First-principles data

| Compound | Space group | Theory | Calculated E_gap [eV] |
|---|---|---|---|
| orthorhombic YCo4Ga | #65 | DFT-r2SCAN | 0.00 |